DFT results

Crystal & Space group & System & measured & Functional & Remark & Result \\
\hline
wurtzite ZnSe & - & (11$\bar{2}$0) surface plane, 4.0 Å slab & ZnSe (phase not stated): ionisation energy 6.82 eV (photothreshold) & HSE06@PBE & - & VBM depth below vacuum 6.7 eV \\
trigonal MnFeNi & #156 & (11$\bar{2}$0) surface plane, 4.9 Å slab & - & r2SCAN meta-GGA & doubtful & near-Fermi-level density of states (DOS, window half-width ≈ 0.2 eV) 1.587 states/eV per atom \\
cubic ordered Mg$_{0.25}$Zn$_{0.75}$Se & #221 & - & - & DFT (PBE) & doubtful & near-Fermi-level density of states (DOS, window half-width ≈ 0.4 eV) 0.189 states/eV per atom \\
TaMoPt4Si6 & Pm & Ga substituting for Si (site 3 of 6), 1 in 12 & - & PET-OMAD-S (machine-learned potential) & - & ΔE$_{sub}$ 0.3 eV \\
hexagonal ZrN & #194 & - & ZrN (Fm-3m): formation enthalpy -365.3 kJ/mol (298.15 K) & DFT (PBE) & - & E$_{form}$ -1.7 eV atom⁻¹ \\
trigonal GaAlNAs & #156 & neutral As-site vacancy (next to 3 Al and 1 Ga), 32-atom host supercell, chemical potentials taken from the elemental phases & - & DFT-LDA & doubtful: it includes the strain energy of another functional's geometry & defect formation energy 1.6 eV \\
Ga2AlAsSb2 & P3m1 & (11-20) surface, 6.5 Å film & - & DFT (PBE) & - & electron affinity (EA) 4.6 eV \\
tetragonal FeRuZnGe & #139 & - & - & DFT (PBE) & - & E$_{form}$ 0.0 eV atom⁻¹ \\
trigonal ordered Hf$_{0.25}$Zr$_{0.25}$Ti$_{0.5}$S$_{2}$ & #156 & neutral Zr-on-Ti antisite (site 2 of 2), 36-atom host supercell, chemical potentials taken from the elemental phases & - & PBE+D3(BJ) & - & defect formation energy -0.9 eV \\
monoclinic Co$_{2}$Al$_{3}$ & #12 & (100) surface plane, 7.4 Å slab & - & DFT (PBE) & doubtful: the cells may differ in a second way, such as a distortion that only some of them made, so their differences needn't come from the stated change & workfunction 3.8 eV \\
Ga5Al2Sb7 & Imm2 & neutral Li interstitial, 28-atom cell, from the pure elements & - & PET-OMat-S (machine-learned potential) & - & defect formation energy -0.3 eV \\
rock-salt TiN & #225 & (001) surface plane, 10.5 Å slab & - & DFT-LDA & - & γ$_{surf}$ 1.8 J m⁻² \\
Ta2AsP & Imm2 & neutral Li interstitial, 36-atom cell, from the pure elements & - & PET-MAD-S 1.6 (machine-learned potential) & - & defect formation energy 1.2 eV \\
monoclinic MgCd$_{2}$Zn$_{3}$O$_{6}$ & #5 & (100) surface plane, 5.1 Å slab & - & MACE-MPA-0 (machine-learned potential) & - & γ$_{surf}$ 0.8 J m⁻² \\
tetragonal γ-LiAlO$_{2}$ & - & Zn substitutional on Li, on 1 of 8 sublattice sites & - & DFT (PBEsol) & - & a-axis lattice constant 5.229 Å; c 6.311 Å; average nearest-neighbor distance at the 4-coordinate dopant site 2.079 Å; per-atom volume change ΔV/V$_{0}$ 2.895 % \\
W3MoN4 & P3m1 & - & - & WC & - & near-Fermi-level density of states (DOS, window half-width ≈ 0.4 eV) 0.684 states/eV per atom \\
orthorhombic WP$_{2}$ & - & (010) surface plane, 5.6 Å slab & - & PET-OMAD-S (machine-learned potential) & - & γ$_{surf}$ 1.4 J m⁻² \\
cubic LuH$_{2}$ & - & Ta substitutional on Lu, on 1 of 8 sublattice sites & - & DFT (PBEsol) & - & ΔE$_{sub}$ 1.8 eV \\
orthorhombic ordered Sn$_{0.5}$Ge$_{0.5}$Se & #26 & - & - & DFT-LDA & - & volume per atom 24 Å^3/atom \\
delafossite CuInO2 & R-3m & (11-20) surface, 5.0 Å film & - & DFT (PBEsol) & - & average nearest-neighbor distance 1.878 Å; height difference between the highest and lowest nuclei in the film 3.245 Å; minimum distance between any two atoms 1.783 Å \\
hexagonal CuInS$_{2}$ & #194 & (11$\bar{2}$0) surface plane, 3.9 Å slab & - & DFT (PBE) & - & average nearest-neighbor distance 2.259 Å; height difference between the highest and lowest nuclei in the film 2.539 Å; minimum distance between any two atoms 2.167 Å \\
hexagonal La$_{2}$O$_{3}$ & #164 & (10$\bar{1}$1) surface plane, 8.9 Å slab & - & HSE06@PBE & - & VBM depth below vacuum 3.4 eV \\
calcite-type InBO$_{3}$ & - & Si substitutional on B, on 1 of 8 sublattice sites & - & DFT (PBE) & - & ΔE$_{sub}$ 2.1 eV \\
monoclinic ordered Si$_{0.5}$Ge$_{0.5}$ & #6 & neutral Si-on-Ge antisite (site 8 of 8), 32-atom cell, Si-rich growth conditions & - & r2SCAN meta-GGA & doubtful: it includes the strain energy of another functional's geometry & defect formation energy 0.1 eV \\
rutile TiO$_{2}$ & - & (100) surface plane, 13.9 Å slab & TiO2 (rutile, P42/mnm): electron affinity 4 eV (single crystal, vacuum-reduced n-type, derived using Au work function 4.9 eV, Au Schottky barrier height) & DFT (PBEsol) & - & electron affinity (EA) 5.4 eV \\
triclinic InSbTe$_{3}$ & #2 & neutral Sb-on-In antisite, supercell of 30 atoms & - & DFT (PBE) & - & mean outward NN displacement Δr around the defect -0.051 Å; largest host-atom relaxation distance 0.369 Å \\
trigonal ZrMoCN & #156 & - & - & DFT-LDA & - & a-axis lattice constant 2.999 Å; c 5.511 Å; D$_{calc}$ 8.246 g/cm³; average nearest-neighbor distance 2.178 Å; minimum distance between any two atoms 2.137 Å \\
orthorhombic ZnGeN$_{2}$ & - & (010) surface plane, 9.6 Å slab & - & HSE06@PBE & - & VBM depth below vacuum 7.0 eV \\
orthorhombic CuAg$_{5}$GaSn & #38 & - & - & DFT (PBEsol) & - & volume per atom 17 Å^3/atom \\
trigonal ordered Cd$_{0.25}$Hg$_{0.25}$Zn$_{0.5}$S & #156 & (11$\bar{2}$0) surface plane, 7.9 Å slab & - & DFT (PBEsol) & - & VBM depth below vacuum 6.0 eV \\
Y3Sc4N7 & C2/m & - & - & DFT (PBE) & - & E$_{form}$ -1.8 eV atom⁻¹ \\
monoclinic ordered Sn$_{0.5}$Ge$_{0.5}$S & #8 & (010) surface plane, 3.9 Å slab & - & DFT (PBEsol) & - & theoretical direct band gap 1.504 eV \\